First-principles data

Al3As2Sb in Cm by DFT (PBE) => mean distance from the Al site to its 4 nearest neighbours 2.558 Å